Simulation summary

Formula  Symmetry  Case  experiment  Theory  Remark  Work function [eV]
Li2ScAg2  C2/m  (110) surface, 10.4 Å film  -  DFT (PBEsol)  -  2.77
Fe2Co3  I4/mmm  (001)-oriented surface, 21.3 Å film  -  PW91  -  3.74
C49 titanium disilicide  -  (110)-oriented surface, 10.3 Å film  TiSi2 (Fddd): work function = 3.95 eV  DFT (PBE)  -  3.37
Pt3Pd2  C2/m  (100)-oriented surface, 12.0 Å film  -  DFT (PBEsol)  -  5.26
MnP-type palladium monogermanide  -  (001)-oriented surface, 6.2 Å film  -  DFT (PBEsol)  -  4.40
MgO (magnesium oxide)  -  (10-10)-oriented film, about 14 Å thick, with Cu for the outermost Mg  -  DFT (PBEsol)  -  5.83
Ti2CoCuSb2  R3m  (11-20)-oriented surface, 6.3 Å film  -  DFT (PBEsol)  -  4.36
Au2Cu  P-3m1  (0001)-oriented surface, 6.7 Å film  -  DFT (LDA)  -  5.27
bcc chromium  -  (001)-oriented surface, 5.6 Å film  Cr (bcc, Im-3m): work function = 4.45 eV  DFT (r2SCAN)  doubtful  4.00
HfZrC2  R-3m  (11-20)-oriented surface, 4.9 Å film  -  DFT (PBEsol)  -  3.60
NbS2 (niobium disulfide)  -  neutral vacancy on the sulfur sublattice (V_S) in a sheet, 36-atom cell  -  DFT (PBEsol)  -  5.88
Pb3GeSn2  Imm2  (010)-oriented surface, 20.9 Å film  -  PBE+D3(BJ)  -  4.21
CoCu2  P-3m1  (11-20) surface, 5.0 Å film  -  DFT (PBEsol)  -  4.53
Ni3Sn4  C2/m  (110)-oriented surface, 7.8 Å film  -  DFT (PBE)  -  4.43
TiCoCuAl  P4mm  (110)-oriented surface, 9.9 Å film  -  r2SCAN+rVV10  -  4.42
NbMoSe4  -  2D slab  -  rSCAN  -  5.71
NaCl-type scandium monosulfide  -  (110)-oriented surface, 3.6 Å film  -  DFT (r2SCAN)  -  3.01
CoAuAl3  P3m1  (11-20)-oriented surface, 4.1 Å film  -  DFT (PBE)  -  4.36
B20 manganese monosilicide  P213  (001)-oriented surface, 6.7 Å film  -  DFT (LDA)  -  4.60
NbAs (niobium arsenide)  I41md  (110)-oriented surface, 4.8 Å film  -  DFT (LDA)  -  4.90
SnBiSbTe4  -  aluminum dopant on a tin site (Al_Sn) in a sheet, 1 in 4  -  DFT (PBE)  -  4.44
Ta2W  P4/mmm  (110)-oriented surface, 4.6 Å film  -  r2SCAN+rVV10  -  4.68
NiCu2  Fm-3m  (110)-oriented surface, 9.4 Å film  -  DFT (r2SCAN)  -  4.83
Ga3N2As  I-4m2  (100)-oriented surface, 3.5 Å film  -  PBE+D3(BJ)  doubtful  3.83
hexagonal tungsten disilicide  -  (11-20)-oriented surface, 7.6 Å film  WSi2 (I4/mmm): work function = 4.7 eV (300 K)  HSEsol  -  4.75
Nb2W2Mo  C2/m  (100) surface, 19.4 Å film  -  DFT (PBE)  -  3.11
Co2PtNi2  R3m  (11-20)-oriented surface, 3.9 Å film  -  DFT (PBEsol)  -  4.82
Li2GaPTe  P4/mmm  (110)-oriented surface, 10.1 Å film  -  DFT (PBEsol)  -  4.58
Mo  -  (001) film, about 11 Å thick, with Ta for the outermost Mo  -  DFT (PBEsol)  -  4.14
CoFe  -  (110) film, about 10 Å thick, with Ti for the outermost Fe  -  DFT (r2SCAN)  doubtful  4.34
Ag2PdSn  Pmmn  (100)-oriented surface, 9.2 Å film  -  DFT (PBE)  -  4.60
W2MoSi6  Fmmm  (001)-oriented surface, 20.4 Å film  -  DFT (PBE)  -  4.27